Calculated properties

## tetragonal ordered ZnSe0.75Te0.25 in I-42m, no. 121
r2SCAN-L results
E_f: -0.72 eV per atom

## tetragonal Ti4NiZn in P4/mmm, no. 123
PET-OMat-S (machine-learned potential) results
E_f: -0.24 eV per atom

## tetragonal CaMg2Cu2 in I4/mmm, no. 139
OFR2 results
remark: doubtful: it includes the strain energy of another functional's geometry
E_f: -0.06 eV per atom

## rhombohedral Au5In5Sn2Bi3 in R3m, no. 160
r2SCAN+SOC results
E_f: -0.12 eV per atom

## monoclinic Sn3Ge3S2Te4 in Cm, no. 8
SevenNet-0 (machine-learned potential) results
E_f: -0.22 eV per atom

## monoclinic Zr3TaSe7Te in Cm, no. 8
r2SCAN+D3(BJ) results
E_f: -1.32 eV per atom

## trigonal TlHgGaF6 in P312, no. 149
HSE06 results
E_f: -2.18 eV per atom

## ZrTi2SnSe8 in P2
r2SCAN+D3(BJ) results
E_f: -1.10 eV per atom

## triclinic ordered Mg0.25Zn0.5Cd0.25S0.25Se0.25Te0.5 in P1, no. 1
vdW-DF2 results
remark: doubtful: it includes the strain energy of another functional's geometry
E_f: -0.75 eV per atom

## VPt3S3Se5 in Cm, sheet, 1 layer
r2SCAN results
remark: doubtful: it includes the strain energy of another functional's geometry
E_f: -0.51 eV per atom

## orthorhombic ScZr5Rh6 in Cmmm, no. 65
r2SCAN+SOC results
remark: doubtful: it includes the strain energy of another functional's geometry
E_f: -0.85 eV per atom

## tetragonal Ru4CoNi3Al8 in I4/mmm, no. 139
r2SCAN-L results
remark: doubtful: it includes the strain energy of another functional's geometry
E_f: -0.73 eV per atom

## BaBi2B2O7 in R32
r2SCAN results
E_f: -2.18 eV per atom

## Y2LuScO6 in P-6m2
r2SCAN results
E_f: -3.82 eV per atom

## Pb2CdO2I2 in C2/m, sheet, 1 layer
HSE06 results
remark: doubtful: it includes the strain energy of another functional's geometry
E_f: -0.99 eV per atom

## orthorhombic Mg2Pd5Al in Pbam, no. 55
PBEsol results
E_f: -0.75 eV per atom